- anatase TiO₂ co-doped with 4 Zn and 8 Sb on Ti sites per 12 formula units, stress-free Cm structure, most stable atomic arrangement found: r2SCAN+rVV10 (remark: not checked against measurements) mean bond length of Sb 1.986 Å, effective coordination number of Sb 5.9, mean bond length of Zn 2.068 Å, effective coordination number of Zn 5.8